Calculated properties

wurtzite-phase AlN in which arsenic occupies 2.08% of the anion positions, Al48N47As supercell, zero stress; r2SCAN meta-GGA; longitudinal wave velocity along the c axis at constant electric displacement 10.95 km/s
rutile-structured TiO2 with Ti-site co-substitution of 1 Pb and 2 Ta per 16-f.u. supercell, lowest-energy ordering found, stress-free lattice, symmetry P1, ideal rutile axes chosen so that a ≤ b, single domain, mechanically clamped response at 0 K; DFT (PBEsol) (remark: the same calculation in r2SCAN+rVV10 missed its lab check; the rutile cell can't hold a distortion that may lower it; the cell is polar, so this may be a frozen ferroelectric's response; the gap is narrow, which makes responses unsure; undoped rutile TiO2 comes out much too soft); average static dielectric constant 235; zero-frequency relative permittivity along a 161; static dielectric tensor component ε_bb 166; c-axis static κ 379